Computed values

## SiO2(0001) (α-quartz, 9.7 geminal silanols/nm²), surface O atom (bonded to Si, and to Si of the adsorbate; accepting an H bond from O; 0.2 Å above the adsorbate-free surface's top heavy atom) beside the adsorbed product of the step O-H* + Si2Cl6 → O-Si(SiCl3)Cl2* + HCl (SiCl3 = trichlorosilyl), coverage = 0.70/nm2
r2SCAN on r2SCAN+rVV10 geometries results
remark: the product may have lower forms
ground-state q_Bader(O): -1.62 e
net Bader charge of the core-ionized oxygen atom, core-hole charge included: -0.93 e